{"compound": "Ga2Sb4Se6Te3", "system": "two-dimensional crystal", "method": "PBE+D3", "remark": "doubtful", "ionization energy [eV]": 4.7}
{"compound": "arsenopyrite-type RuSSb", "system": "+1.5% uniaxial strain along [010]", "method": "PBE", "remark": "doubtful", "electron effective mass [electron masses]": 0.68}
{"compound": "AlBr4Li", "space_group": "Cmmm, orthorhombic", "method": "PBE+D3(BJ)", "hole mass (harmonic mean over directions) [m_e]": 1.090}
{"compound": "CGe2Si3", "space_group": "P3m1, trigonal", "method": "PET-OMat-S (machine-learned potential)", "formation energy [eV per atom]": 0.3}
{"compound": "Cd2SnSe2Te", "space_group": "P3m1", "method": "r2SCAN", "remark": "doubtful: it includes the strain energy of another functional's geometry", "formation energy [eV per atom]": -0.5}
{"compound": "ordered Ba0.5Sr0.5HfO3", "space_group": "P4/mmm, tetragonal", "system": "+2% uniaxial strain along [110], other dimensions held", "method": "PBE", "remark": "doubtful: the cells may differ in a second way, such as a distortion that only some of them made, so their differences needn't come from the stated change", "hole mass (harmonic mean over directions) [m_e]": 1.301, "energy relative to the unstrained cell [meV/atom]": 3.870, "uniaxial stress, positive in tension [GPa]": 5.678}
{"compound": "BeS4Zn3", "space_group": "P3m1, trigonal", "method": "PBEsol", "hole mass (harmonic mean over directions) [m_e]": 0.489}
{"compound": "Cd7NiO8", "space_group": "Cm, monoclinic", "method": "r2SCAN", "largest spin moment on one atom [μB]": 1.690}